Relaxed structures from a DFT study of the reaction In-O + H2S → In-SH + H-O of one molecule with one In-O bond in amorphous InGaZnO4

They can include metastable forms, forms that only their symmetry keeps from distorting, and reference structures, such as a clean host or a free molecule. Many lattices were held, and may come from another functional. Learned potentials proposed many of the starting structures, and made any amorphous part.

A cell of the film after the reaction (15 Ga, 2 H, 15 In, 60 O, 1 S and 15 Zn atoms), relaxed in r2SCAN+rVV10:
108
Lattice="11.1948 -0.2622 -0.1347 -0.2633 10.8024 -0.077 -0.1299 -0.0784 10.6733" pbc="T T T"
O 1.145 3.919 0.131
O 3.778 6.171 0.053
O 0.016 10.024 0.091
O 8.029 10.276 0.068
O 10.156 1.841 0.236
O 9.567 7.627 0.209
O 7.141 2.872 0.365
O 3.975 3.095 0.418
Ga 3.17 7.865 0.414
Ga 0.136 7.36 0.607
Ga 9.545 9.429 0.635
Zn 8.321 6.316 0.792
Zn 6.41 9.176 0.841
Zn 8.306 1.284 0.878
Zn 2.784 4.712 0.851
Ga 5.506 6.405 0.854
Zn 0.495 1.08 0.954
In 10.5 3.881 1.096
In 3.627 1.112 1.404
O 1.681 7.967 1.481
O 4.594 8.204 1.53
O 6.995 7.46 1.709
O 8.628 4.812 1.948
O 5.642 4.956 1.948
H 2.242 9.417 1.916
O -0.092 6.135 1.994
S 6.139 0.26 2.147
Ga 7.141 3.697 2.064
O 9.645 9.96 2.422
O 2.761 10.104 2.434
O 8.534 2.087 2.637
O 2.548 4.737 2.822
O 0.913 1.273 2.86
O 11.003 3.373 3.071
Zn 10.223 1.335 3.231
O 3.386 2.254 3.268
In 1.588 6.692 3.294
Ga 4.35 9.022 3.277
H 6.673 0.122 3.37
O 6.159 2.976 3.486
Ga 1.576 3.101 3.473
Ga 7.019 7.185 3.544
In 4.577 4.329 3.626
Zn 9.878 5.389 3.587
Zn 1.102 10.394 3.655
Ga 9.765 8.748 3.795
O 8.843 7.153 3.88
O 3.311 7.66 4.111
O 0.411 8.636 4.096
O 6.029 8.596 4.133
In 7.822 2.414 4.615
O 6.111 5.915 4.558
O 4.457 10.409 4.599
Ga 3.885 1.184 4.688
O 0.476 5.919 4.912
O 8.878 4.327 4.953
O 9.89 1.581 5.178
O 2.252 0.251 5.348
O 1.339 3.075 5.36
O 3.677 4.804 5.444
O 9.311 9.59 5.365
Zn 10.524 3.391 5.511
O 7.472 0.665 5.795
In 4.287 6.868 5.84
Zn 0.485 7.677 5.914
In 6.035 9.726 5.936
In 7.391 5.31 6.113
O 4.173 2.024 6.245
O 6.669 3.282 6.258
Ga 9.335 0.427 6.539
In 1.701 4.866 6.453
Ga 2.626 9.774 6.485
O 10.068 7.033 6.796
Ga 8.952 8.439 6.793
O 4.208 8.849 6.839
In 2.093 1.823 6.913
O 2.327 6.761 6.86
O 7.134 8.113 6.891
In 4.698 3.864 7.131
O 5.413 5.856 7.308
O 1.064 9.087 7.264
Ga 6.911 1.792 7.412
O -0.156 4.281 7.498
O 8.739 1.813 7.823
O 9.115 9.928 7.908
O 6.292 0.097 7.974
O 3.035 0.197 8.019
O 2.725 3.591 8.02
O 8.035 5.564 8.028
O 0.416 1.345 8.106
In 10.101 5.656 8.354
Zn 1.816 7.558 8.467
Zn 6.459 6.972 8.555
O 5.948 2.969 8.667
In 10.38 2.522 8.908
Zn 7.435 9.882 8.874
In 4.402 9.958 8.894
In 0.946 10.412 9.033
Zn 7.459 4.23 9.461
O 0.485 6.772 9.588
O 5.934 8.628 9.587
Zn 2.278 2.807 9.742
O 2.705 8.855 9.651
O 9.456 4.256 9.857
O 6.634 5.864 10.228
Ga 5.368 2.345 10.294
O 4.874 0.583 10.483
O 2 1.047 10.585

A cell of the film with the gas or its products, at a minimum along the reaction's path (15 Ga, 2 H, 15 In, 60 O, 1 S and 15 Zn atoms), relaxed in r2SCAN+rVV10:
108
Lattice="10.9419 -0.1545 -0.3054 -0.1543 10.8275 0.1585 -0.3011 0.157 10.7519" pbc="T T T"
Zn 6.941 0.807 -0.119
O 7.411 9.77 -0.003
In 5.349 5.452 0.083
O 1.9 9.38 0.218
O 0.313 3.432 0.548
Zn 5.577 8.615 0.565
In 10.142 1.305 0.815
O 2.013 5.73 0.804
O 8.762 7.316 0.921
Ga 2.875 10.783 0.96
O 2.944 1.889 1.171
O 4.342 7.07 1.174
O 4.588 10.238 1.228
O 6.32 1.777 1.396
Ga 4.713 2.709 1.406
Ga 8.352 9.08 1.527
O 9.092 3.099 1.581
O 9.711 10.291 1.738
S 0.569 7.961 1.828
O 4.889 4.472 2.147
H 1.859 7.974 2.189
O 6.678 8.9 2.39
In 0.093 4.022 2.57
In 3.209 5.831 2.564
Ga 8.925 6.543 2.629
Zn 7.738 2.412 2.719
H 0.365 6.985 2.749
In 5.8 -0.035 2.768
O 2.071 10.519 2.796
O 0.211 1.873 3.133
O 7.222 6.194 3.065
In 2.388 1.77 3.205
O 4.504 1.651 3.333
O 10.211 5.441 3.303
O 2.089 4.069 3.357
O 9.292 8.226 3.366
O 7.653 0.58 3.463
In 0.043 9.851 3.602
Ga 5.935 4.935 3.671
O 2.53 7.221 3.944
Ga 6.392 7.807 3.854
Zn 2.935 9.11 3.961
O 6.914 3.47 4.098
O 5.098 6.526 4.181
O 4.859 9.364 4.419
In 10.739 1.792 4.943
In 5.462 2.302 5.072
O 4.497 4.166 5.085
O 9.756 10.482 5.064
Ga 8.155 0.403 5.264
O 2.035 1.881 5.257
Zn 10.248 5.585 5.289
Zn 9.299 8.541 5.311
O 1.436 9.544 5.291
O 8.78 2.188 5.397
In 2.402 4.018 5.532
Zn 3.797 6.795 5.503
O 7.375 8.106 5.452
O 6.266 0.484 5.766
O 0.244 4.035 5.84
O 8.361 5.32 5.978
O 10.443 7.285 6.265
Ga 4.941 9.744 6.274
Ga 8.173 3.566 6.453
O 2.297 5.925 6.481
In 1.859 0.289 6.639
Ga 7.37 6.714 6.689
O 3.728 8.241 6.814
O 3.92 0.178 6.948
In 1.553 7.933 6.884
O 6.46 3.047 6.972
Zn 5.104 4.492 7.041
O 5.677 6.273 7.211
O 8.341 0.2 7.337
O 0.279 1.545 7.33
O 3.481 3.534 7.491
Zn 6.669 1.182 7.634
Zn 0.167 3.516 7.722
O 5.978 9.143 7.729
O 9.229 3.322 8.006
O 1.309 9.628 8.167
Zn 9.642 1.28 8.332
Zn 2.633 5.197 8.296
O 8.175 7.27 8.28
Zn 10.158 7.302 8.382
Ga 4.928 7.667 8.405
In 7.767 9.388 8.808
Ga 3.896 10.638 8.946
Zn 4.051 2.514 9.012
O 1.036 6.859 9.033
O 5.462 1.051 9.072
O 1.289 4.068 9.134
O 3.804 6.336 9.226
O 9.792 9.058 9.248
O 2.813 0.95 9.595
O 3.995 8.956 9.578
Ga 0.403 10.153 9.706
O 9.634 5.643 9.886
O 8.377 1.68 9.994
O 6.132 7.436 10.017
O 0.088 1.046 10.132
In 8.635 3.75 10.117
Ga 7.863 6.614 10.102
Zn 1.518 2.486 10.3
Ga 0.493 5.314 10.324
O 7.015 4.978 10.355
In 2.489 7.646 10.444
O 4.302 3.674 10.474

A cell of the film with the gas or its products, at a minimum along the reaction's path (15 Ga, 2 H, 15 In, 60 O, 1 S and 15 Zn atoms), relaxed in r2SCAN+rVV10:
108
Lattice="10.9419 -0.1545 -0.3054 -0.1543 10.8275 0.1585 -0.3011 0.157 10.7519" pbc="T T T"
Zn 6.908 0.821 -0.157
O 7.399 9.789 -0.036
In 5.329 5.471 0.056
O 1.861 9.443 0.208
O 0.275 3.452 0.514
Zn 5.561 8.645 0.562
O 2.12 5.597 0.677
Ga 3.013 -0.014 0.795
In 10.112 1.314 0.784
O 8.736 7.342 0.853
O 2.934 1.934 1.149
O 4.343 7.081 1.195
O 4.56 10.245 1.249
O 6.313 1.773 1.378
Ga 4.717 2.722 1.395
O 9.057 3.113 1.542
Ga 8.361 9.099 1.474
O 9.754 10.272 1.664
S 0.838 7.835 1.974
O 4.904 4.491 2.132
O 6.691 8.928 2.363
In 0.059 4.032 2.537
In 3.19 5.807 2.476
Ga 9.008 6.58 2.539
Zn 7.727 2.422 2.703
In 5.797 -0.018 2.768
H 0.483 6.817 2.785
O 2.069 10.576 2.791
O 7.292 6.202 3.005
O 0.199 1.927 3.087
In 2.374 1.82 3.174
O 4.496 1.697 3.304
O 10.189 5.421 3.315
O 9.274 8.242 3.34
O 7.664 0.585 3.435
O 2.067 4.14 3.351
In 0.082 9.747 3.496
Ga 5.978 4.981 3.626
Ga 6.497 7.798 3.805
Zn 2.952 9.168 3.906
O 6.905 3.491 4.078
O 2.706 7.15 4.08
O 5.163 6.57 4.179
H 1.742 7.096 4.187
O 4.825 9.398 4.4
In 10.725 1.795 4.89
In 5.443 2.34 5.049
O 9.775 10.493 5.012
O 4.489 4.216 5.099
Ga 8.157 0.407 5.238
O 2.028 1.897 5.223
Zn 10.197 5.572 5.299
Zn 9.352 8.563 5.292
O 1.448 9.451 5.256
O 8.77 2.203 5.356
O 7.408 8.131 5.435
In 2.401 4.028 5.54
O 6.245 0.506 5.722
Zn 4.036 6.693 5.697
O 0.242 4.043 5.817
O 8.323 5.328 5.977
O 10.467 7.278 6.25
Ga 4.921 9.766 6.252
Ga 8.164 3.563 6.431
In 1.821 0.255 6.543
O 2.34 5.934 6.493
Ga 7.349 6.743 6.669
O 3.734 8.258 6.832
O 3.884 0.191 6.913
O 6.458 3.041 6.958
In 1.585 7.914 6.975
Zn 5.125 4.463 7.085
O 5.64 6.288 7.179
O 8.318 0.219 7.288
O 0.262 1.526 7.274
O 3.483 3.536 7.498
Zn 6.624 1.164 7.602
Zn 0.164 3.483 7.683
O 5.965 9.159 7.708
O 9.224 3.324 7.974
O 1.355 9.67 8.166
Zn 9.618 1.288 8.293
Zn 2.644 5.19 8.323
O 8.146 7.292 8.259
Zn 10.132 7.314 8.372
Ga 4.898 7.718 8.434
In 7.755 9.416 8.776
Ga 3.812 10.643 8.911
O 5.423 1.029 9.04
Zn 4.038 2.507 9.017
O 1.022 6.911 9.039
O 1.261 4.075 9.09
O 3.776 6.378 9.23
O 9.786 9.104 9.153
O 2.792 0.984 9.6
O 3.957 8.984 9.601
Ga 0.39 10.194 9.68
O 9.62 5.658 9.841
O 8.346 1.691 9.959
O 6.102 7.457 10.007
O 0.055 1.088 10.086
In 8.617 3.761 10.078
Ga 7.833 6.628 10.065
Zn 1.494 2.511 10.282
O 6.989 4.99 10.274
Ga 0.473 5.322 10.283
O 4.33 3.682 10.458
In 2.432 7.686 10.53

A cell of the film after the reaction (15 Ga, 2 H, 15 In, 60 O, 1 S and 15 Zn atoms), relaxed in r2SCAN+rVV10:
108
Lattice="10.9419 -0.1545 -0.3054 -0.1543 10.8275 0.1585 -0.3011 0.157 10.7519" pbc="T T T"
Zn 6.889 0.845 -0.179
In 5.332 5.444 0.046
O 1.736 9.302 0.27
O 0.273 3.434 0.522
Zn 5.482 8.589 0.621
O 1.913 5.756 0.731
O 8.86 7.458 0.702
In 10.094 1.27 0.785
Ga 2.784 10.746 0.96
O 2.896 1.883 1.167
O 4.268 7.02 1.173
Ga 8.267 9.129 1.317
O 4.472 10.177 1.306
O 6.282 1.724 1.384
H 0.875 8.435 1.382
Ga 4.693 2.694 1.455
O 9.034 3.044 1.506
O 9.698 10.215 1.668
O 4.942 4.511 2.148
O 6.676 8.926 2.322
In 3.143 5.691 2.409
Ga 9.275 6.64 2.372
In 0.018 4 2.54
S 0.64 7.648 2.494
O 7.448 6.185 2.61
Zn 7.718 2.368 2.692
O 1.942 10.525 2.769
In 5.601 10.772 2.956
O 0.152 1.879 3.105
In 2.332 1.76 3.181
O 4.464 1.748 3.286
O 2.04 4.083 3.327
O 10.08 5.293 3.348
O 7.644 0.547 3.445
Ga 6.213 5.083 3.462
O 9.023 8.167 3.473
In -0.052 9.815 3.604
Ga 7.058 7.772 3.752
Zn 2.877 9.165 3.903
O 6.923 3.517 4.017
O 3.016 7.096 4.018
H 2.12 6.9 4.342
O 5.758 6.587 4.45
O 4.669 9.554 4.426
In 10.709 1.816 4.923
In 5.434 2.446 5.007
O 9.766 10.512 5.033
O 4.443 4.297 5.129
O 1.998 1.876 5.228
Ga 8.103 0.425 5.254
O 8.749 2.22 5.348
Zn 10.196 5.57 5.271
O 1.423 9.453 5.29
Zn 9.417 8.598 5.449
In 2.396 4.013 5.532
Zn 4.229 6.688 5.632
O 7.484 8.3 5.589
O 6.189 0.585 5.713
O 0.253 4.038 5.859
O 8.323 5.356 5.963
Ga 4.879 9.807 6.247
O 10.513 7.249 6.254
Ga 8.165 3.593 6.431
O 2.372 5.957 6.4
In 1.815 0.246 6.572
Ga 7.3 6.758 6.617
O 3.763 8.231 6.808
O 6.451 3.09 6.942
In 1.626 7.902 6.945
O 3.856 0.205 6.959
Zn 5.089 4.474 7.114
O 8.269 0.256 7.262
O 0.249 1.502 7.307
O 5.648 6.286 7.269
O 3.452 3.525 7.522
Zn 6.561 1.209 7.585
Zn 0.166 3.465 7.716
O 5.887 9.24 7.756
O 9.221 3.322 7.972
O 8.117 7.28 8.247
O 1.399 9.628 8.188
Zn 9.593 1.271 8.296
Zn 2.585 5.216 8.25
Zn 10.11 7.289 8.33
Ga 4.888 7.718 8.438
In 7.742 9.408 8.691
Ga 3.84 10.63 8.933
O 5.377 1.091 9.05
O 0.999 6.849 8.984
O 9.786 9.127 9.018
Zn 3.957 2.511 9.062
O 1.278 4.051 9.117
O 3.752 6.345 9.212
O 3.93 8.967 9.624
O 2.743 0.88 9.655
Ga 0.395 10.175 9.652
O 9.584 5.63 9.839
O 8.345 1.667 9.94
Ga 7.805 6.628 10.044
O 6.065 7.443 10.043
O 0.048 1.046 10.112
In 8.588 3.739 10.073
O 6.965 4.974 10.222
Zn 1.473 2.486 10.321
Ga 0.425 5.285 10.264
In 2.428 7.637 10.437
O 4.241 3.67 10.525
O 7.035 9.974 10.604

A cell of the film after the reaction (15 Ga, 2 H, 15 In, 60 O, 1 S and 15 Zn atoms), relaxed in r2SCAN+rVV10:
108
Lattice="10.9419 -0.1545 -0.3054 -0.1543 10.8275 0.1585 -0.3011 0.157 10.7519" pbc="T T T"
Zn 6.92 0.772 0
In 5.279 5.496 0.234
O 7.546 9.774 0.273
In 8.278 3.541 0.403
O 1.765 9.386 0.375
Zn 5.681 8.622 0.554
O 1.252 6.365 0.799
Ga 3.104 10.77 0.787
O 0.472 3.505 0.945
O 9.216 7.394 0.893
O 4.964 10.571 0.908
In 10.378 1.235 1.027
O 7.565 5.419 1.114
O 4.078 7.081 1.12
O 2.976 1.83 1.176
O 6.556 2.316 1.209
Ga 4.738 2.776 1.442
In 0.194 8.351 1.629
O 10.09 10.065 1.7
O 9.251 2.787 2.122
Ga 8.304 9.435 2.068
O 4.757 4.534 2.164
O 6.45 8.687 2.4
In 2.843 6.156 2.549
Ga 8.525 6.448 2.562
O 2.904 10.425 2.68
O 7.643 0.158 3.049
Zn 7.605 2.217 2.961
In 0.09 4.025 2.987
In 5.323 10.565 2.956
In 2.555 1.494 3.209
O 4.762 1.729 3.184
O 1.526 7.719 3.152
O 0.517 1.838 3.337
O 9.927 5.478 3.315
O 9.046 8.174 3.312
O 2.106 4.392 3.42
O 7.012 6.219 3.696
Ga 5.638 4.933 3.753
O 4.474 6.617 3.995
Ga 6.005 7.795 3.964
Zn 2.663 9.029 3.984
O 6.775 3.474 4.165
O 4.639 9.275 4.475
Zn 10.35 8.724 4.671
Ga 8.093 0.154 4.937
In 10.668 1.531 4.979
O 8.668 2.026 5.047
O 2.863 1.903 5.237
In 5.094 2.145 5.23
O 4.551 4.291 5.241
Zn 10.181 5.625 5.247
O 9.645 10.426 5.184
O 1.452 9.563 5.422
In 2.424 4.044 5.514
O 6.391 0.332 5.6
O 6.803 8.291 5.632
O 0.247 3.945 5.661
Ga 7.87 3.553 5.778
Zn 4.146 6.572 5.884
O 8.367 5.314 6.115
O 10.548 7.346 6.091
Ga 5.242 9.538 6.304
O 2.348 5.965 6.41
In 2.176 0.318 6.637
O 6.4 2.874 6.739
Ga 7.414 6.834 6.66
O 4.217 0.142 6.918
In 1.683 7.963 6.917
O 3.881 8.218 6.941
O 0.598 1.573 7.163
O 5.697 6.277 7.185
Zn 5.129 4.371 7.27
Zn 6.818 1.184 7.584
O 9.249 3.197 7.625
Zn 0.28 3.451 7.614
O 3.355 3.573 7.592
O 8.455 0.261 7.708
Zn 10.214 7.547 8.116
O 5.988 9.305 8.098
H 9.069 3.939 8.24
O 1.454 9.695 8.195
Zn 2.461 5.259 8.345
O 8.255 7.329 8.314
Ga 4.991 7.641 8.529
H 7.36 4.915 8.57
Zn 9.51 1.503 8.702
O 1.05 6.955 8.791
Ga 4.265 10.571 8.913
O 5.59 1.183 9.073
Zn 3.992 2.466 9.086
In 7.933 9.427 9.069
O 1.039 4.179 9.233
S 6.422 4.219 9.236
O 3.775 6.327 9.251
O 10.011 9.075 9.379
O 2.944 0.763 9.533
Ga 0.546 10.359 9.641
O 4.025 8.94 9.72
O 9.23 5.166 9.916
O 0.203 1.227 10.122
O 6.213 7.306 10.1
Ga 7.996 6.602 10.316
In 2.372 7.698 10.294
O 8.501 1.801 10.382
Zn 1.586 2.739 10.5
O 3.979 3.73 10.542
Ga 0.106 5.195 10.558

A cell of the film with the gas or its products, at a minimum along the reaction's path (15 Ga, 2 H, 15 In, 60 O, 1 S and 15 Zn atoms), relaxed in r2SCAN+rVV10:
108
Lattice="10.9419 -0.1545 -0.3054 -0.1543 10.8275 0.1585 -0.3011 0.157 10.7519" pbc="T T T"
Zn 6.999 0.837 -0.082
O 7.407 9.769 0.007
In 5.461 5.425 0.137
O 1.729 9.342 0.424
O 0.339 3.525 0.578
Zn 5.615 8.608 0.64
Ga 3.098 -0.03 0.837
In 10.168 1.236 0.957
O 1.754 5.948 1.004
O 8.825 7.261 0.977
O 3.027 1.933 1.197
O 4.452 6.993 1.19
O 4.628 10.203 1.322
O 6.358 1.781 1.443
Ga 8.376 9.05 1.44
Ga 4.763 2.733 1.479
O 9.895 10.061 1.51
O 9.125 3.053 1.573
O 4.928 4.489 2.193
In 0.609 9.061 2.319
O 6.797 8.922 2.453
In 0.138 4.048 2.609
In 3.224 5.929 2.579
Ga 8.951 6.556 2.729
O 2.36 8.016 2.722
O 2.043 10.645 2.746
In 5.881 0.009 2.808
Zn 7.808 2.449 2.775
In 2.39 1.809 3.224
O 0.217 1.962 3.153
O 7.22 6.315 3.268
O 9.961 8.052 3.264
O 4.542 1.665 3.409
O 2.194 4.01 3.387
O 9.952 5.197 3.41
O 7.746 0.602 3.496
H 0.628 6.64 3.515
Ga 5.922 4.986 3.726
Ga 6.255 7.883 3.912
Zn 2.943 9.307 4.038
O 6.961 3.534 4.093
O 4.843 6.583 4.081
S 1.593 6.641 4.438
O 4.859 9.392 4.435
H 1.04 5.574 5.043
Zn 10.44 8.784 5.042
In 5.602 2.31 5.096
O 4.651 4.219 5.225
O 9.822 10.558 5.245
Ga 8.242 0.351 5.324
O 2.087 1.829 5.298
In -0.151 1.88 5.282
O 8.827 2.198 5.433
Zn 10.159 5.55 5.407
O 7.135 8.181 5.518
O 1.565 9.411 5.493
In 2.554 3.898 5.635
O 6.346 0.451 5.789
O 0.347 4.012 5.928
Zn 4.27 6.545 5.9
O 8.365 5.31 6.114
O 10.605 7.266 6.346
Ga 5.068 9.695 6.316
Ga 8.282 3.531 6.557
In 1.922 0.227 6.677
O 2.603 5.81 6.656
Ga 7.44 6.808 6.682
O 3.895 8.18 6.902
O 3.994 0.118 6.982
O 6.572 2.981 7.035
In 1.764 7.827 7.128
Zn 5.267 4.372 7.264
O 5.763 6.22 7.294
O 8.382 0.24 7.423
O 0.386 1.51 7.429
O 3.615 3.392 7.583
Zn 6.677 1.121 7.688
Zn 0.3 3.466 7.788
O 5.973 9.23 7.917
O 9.352 3.301 8.083
O 8.21 7.329 8.296
O 1.483 9.619 8.316
Zn 9.711 1.274 8.403
Zn 10.213 7.35 8.358
Zn 2.844 5.048 8.457
Ga 5.002 7.675 8.552
In 7.853 9.416 8.834
Ga 3.958 10.561 8.964
O 5.486 1.011 9.142
O 1.115 6.902 9.127
Zn 4.063 2.402 9.165
O 1.379 4.087 9.223
O 3.864 6.336 9.336
O 9.873 9.085 9.281
O 2.855 0.815 9.712
O 3.987 8.923 9.717
Ga 0.466 10.219 9.733
O 9.667 5.67 9.82
O 8.457 1.636 10.067
Ga 7.946 6.588 10.097
O 6.218 7.423 10.093
O 0.159 1.087 10.241
In 8.742 3.721 10.176
O 7.091 4.945 10.328
Ga 0.521 5.372 10.349
Zn 1.523 2.535 10.434
O 4.355 3.68 10.517
In 2.499 7.671 10.635

A cell of the film with the gas or its products, at a minimum along the reaction's path (15 Ga, 2 H, 15 In, 60 O, 1 S and 15 Zn atoms), relaxed in r2SCAN+rVV10:
108
Lattice="10.9419 -0.1545 -0.3054 -0.1543 10.8275 0.1585 -0.3011 0.157 10.7519" pbc="T T T"
Zn 6.983 0.83 -0.093
O 7.399 9.758 0.005
In 5.457 5.408 0.137
O 1.708 9.363 0.419
O 0.316 3.516 0.555
Zn 5.614 8.598 0.644
In 10.142 1.194 0.945
O 1.746 5.91 1.03
O 8.824 7.237 0.988
Ga 2.938 10.794 0.994
O 3.016 1.925 1.203
O 4.48 6.97 1.203
O 4.612 10.18 1.347
O 6.349 1.769 1.44
Ga 8.366 9.023 1.429
Ga 4.755 2.723 1.479
O 9.104 2.99 1.543
O 9.889 10.026 1.532
O 4.907 4.475 2.198
In 0.613 9.038 2.334
O 6.799 8.912 2.456
In 0.114 4.021 2.58
In 3.209 5.946 2.612
O 2.408 8 2.614
Ga 8.946 6.515 2.741
In 5.896 0.006 2.806
Zn 7.803 2.452 2.79
O 2.046 10.624 2.759
O 0.217 1.942 3.138
In 2.385 1.801 3.222
O 7.199 6.303 3.266
O 9.987 7.993 3.293
O 4.537 1.647 3.408
O 2.174 4.017 3.38
O 9.867 5.091 3.382
H 0.702 6.695 3.407
O 7.757 0.593 3.495
Ga 5.901 4.977 3.723
Ga 6.269 7.873 3.922
Zn 3.02 9.273 3.931
O 6.941 3.527 4.104
O 4.826 6.584 4.093
O 4.89 9.375 4.444
S 1.385 6.394 4.516
H 1.553 7.725 4.857
In 5.572 2.307 5.104
Zn 10.353 8.741 5.094
O 4.616 4.216 5.216
O 9.832 10.541 5.234
Ga 8.242 0.345 5.324
O 2.09 1.805 5.29
In -0.151 1.874 5.274
O 8.829 2.187 5.416
Zn 10.312 5.532 5.378
O 1.604 9.271 5.442
O 7.194 8.163 5.506
In 2.511 3.921 5.623
O 6.334 0.454 5.786
Zn 4.263 6.548 5.915
O 0.363 3.947 5.952
O 8.473 5.323 6.101
Ga 5.061 9.699 6.325
O 10.634 7.297 6.417
Ga 8.306 3.546 6.523
In 1.908 0.169 6.606
O 2.58 5.835 6.668
Ga 7.484 6.782 6.669
O 3.898 8.175 6.926
O 3.971 0.105 6.969
O 6.591 2.997 7.018
Zn 5.268 4.37 7.248
O 5.787 6.213 7.27
In 1.785 7.806 7.27
O 8.373 0.224 7.398
O 0.389 1.453 7.425
O 3.615 3.394 7.571
Zn 6.687 1.138 7.683
Zn 0.313 3.408 7.807
O 5.97 9.226 7.917
O 9.353 3.276 8.069
O 8.2 7.323 8.305
O 1.5 9.644 8.314
Zn 9.7 1.254 8.383
Zn 10.199 7.345 8.392
Zn 2.863 5.029 8.466
Ga 5.01 7.669 8.561
In 7.846 9.411 8.827
Ga 3.932 10.551 8.955
O 5.476 0.999 9.121
Zn 4.058 2.395 9.151
O 1.382 4.09 9.222
O 1.116 6.927 9.2
O 3.865 6.333 9.336
O 9.868 9.103 9.276
O 2.854 0.818 9.721
O 3.975 8.917 9.725
Ga 0.462 10.237 9.722
O 9.663 5.66 9.81
O 8.439 1.605 10.034
Ga 7.942 6.571 10.102
O 6.219 7.412 10.098
O 0.149 1.094 10.242
In 8.738 3.695 10.153
O 7.091 4.927 10.332
Zn 1.516 2.538 10.441
Ga 0.519 5.365 10.357
O 4.346 3.665 10.514
In 2.5 7.68 10.72

A cell of the film after the reaction (15 Ga, 2 H, 15 In, 60 O, 1 S and 15 Zn atoms), relaxed in r2SCAN+rVV10:
108
Lattice="10.9419 -0.1545 -0.3054 -0.1543 10.8275 0.1585 -0.3011 0.157 10.7519" pbc="T T T"
Zn 6.937 0.857 -0.059
O 7.402 9.804 -0.008
In 5.504 5.474 0.196
O 1.698 9.383 0.415
O 0.236 3.564 0.528
Zn 5.629 8.677 0.608
Ga 3.068 -0.022 0.872
In 10.076 1.177 0.949
O 1.841 5.964 0.958
O 8.864 7.273 0.976
O 2.965 1.945 1.231
O 4.544 7.069 1.202
O 4.618 10.25 1.319
Ga 8.346 9.043 1.407
O 6.293 1.827 1.456
O 9.016 2.979 1.547
Ga 4.69 2.778 1.552
O 9.875 10.023 1.556
O 4.88 4.547 2.24
In 0.61 9.023 2.323
O 6.796 8.956 2.45
In -0.058 4.004 2.535
In 3.264 6.114 2.586
O 2.433 8.067 2.587
Ga 8.985 6.566 2.738
In 5.841 0.028 2.827
Zn 7.733 2.462 2.832
O 2.024 10.62 2.781
O 2.083 3.972 3.064
O 0.161 1.954 3.155
O 7.224 6.341 3.185
In 2.326 1.765 3.254
O 10.061 7.984 3.304
O 4.486 1.704 3.408
O 9.891 5.142 3.411
O 7.716 0.603 3.491
H 0.873 6.682 3.574
Ga 5.944 5.041 3.704
H 1.921 4.554 3.851
Ga 6.302 7.91 3.919
O 4.906 6.596 4.146
Zn 2.924 9.203 4.056
O 6.885 3.565 4.157
O 4.857 9.385 4.438
S 1.639 6.344 4.621
In 10.759 1.736 4.993
In 5.484 2.35 5.14
Zn 10.406 8.783 5.069
O 9.802 10.567 5.242
Ga 8.205 0.361 5.322
O 2.075 1.868 5.318
O 4.473 4.2 5.286
O 8.795 2.215 5.385
Zn 10.378 5.573 5.356
O 7.287 8.185 5.457
O 1.551 9.368 5.482
O 6.289 0.494 5.771
Zn 4.235 6.503 5.935
In 2.509 3.844 6.035
O 0.353 3.952 5.999
O 8.495 5.345 6.068
Ga 5.019 9.729 6.313
O 10.628 7.306 6.381
Ga 8.27 3.578 6.482
In 1.867 0.191 6.629
Ga 7.52 6.813 6.641
O 2.66 5.786 6.897
O 3.891 8.184 6.896
O 3.947 0.152 6.958
O 6.571 3.021 7.02
In 1.777 7.792 7.151
Zn 5.291 4.412 7.322
O 5.821 6.242 7.262
O 8.33 0.26 7.385
O 0.369 1.482 7.452
Zn 6.637 1.161 7.68
O 3.703 3.368 7.755
O 5.989 9.22 7.846
Zn 0.217 3.448 7.868
O 9.281 3.281 8.058
O 8.233 7.353 8.278
O 1.562 9.646 8.343
Zn 9.658 1.252 8.398
Zn 10.222 7.407 8.358
Ga 5.039 7.693 8.534
Zn 2.935 4.999 8.702
In 7.829 9.43 8.808
Ga 3.843 10.575 8.937
O 5.454 0.967 9.136
O 1.355 4.094 9.243
O 1.108 6.957 9.165
O 9.869 9.173 9.218
Zn 4.101 2.371 9.336
O 3.934 6.387 9.391
O 4.014 8.953 9.703
Ga 0.479 10.275 9.712
O 2.817 0.841 9.755
O 9.656 5.683 9.804
O 8.394 1.627 10.041
In 8.715 3.714 10.133
Ga 7.968 6.608 10.082
O 6.272 7.478 10.072
O 0.108 1.116 10.255
O 7.091 4.969 10.331
Ga 0.516 5.429 10.351
Zn 1.461 2.56 10.484
O 4.283 3.756 10.591
In 2.525 7.729 10.648
